First-principles data

Within HSE06, Mg11Al2O2(NH)2(CN2)9Cl2 (P-3m1) is found to have a computed band gap of 0.98 eV.